ωB97M(2)//PBE0-D3(BJ) run on gaseous RhBr2 finished: E(BS doublet) − E(quartet) = 40.4 kJ mol⁻¹
PBE0-D3(BJ) run on gaseous RuBr (remark: spin-orbit coupling is treated only roughly) finished: E(BS doublet) − E(quartet) = 65.2 kJ mol⁻¹
ωB97M-V//PBE0-D3(BJ) run on gaseous CoCl2(NH3) finished: E(BS doublet) − E(quartet) = 75.8 kJ mol⁻¹